Simulation summary

Crystal & Space group & System & Functional & Remark & Result \\
\hline
monoclinic ZrO2 & P21/c & Re on Zr's site, net spin 2 μB at charge -1 and 1 μB at charge -2, in a metastable form at charge -1 & HSE06 hybrid DFT & one charge is never the lowest (negative U); the spin is unsure; the host also self-traps holes; such values missed their lab check & emission bandwidth at 0 K for hole capture by a center of charge -2 0.48 eV \\
Ir(111) with subsurface interstitial N & - & 3 N adatoms per cell (5.2 nm⁻²), the most weakly bound one moved to its preferred site between 2.15 and 4.3 Å deep while the rest remain adsorbed & r2SCAN+rVV10 on rescaled rev-vdW-DF2 geometries & the same calculation in rev-vdW-DF2 missed its lab check on pure metals; reference state: metastable, as a structure with two adatoms bonded lies lower & energy relative to the N adatom 2.77 eV \\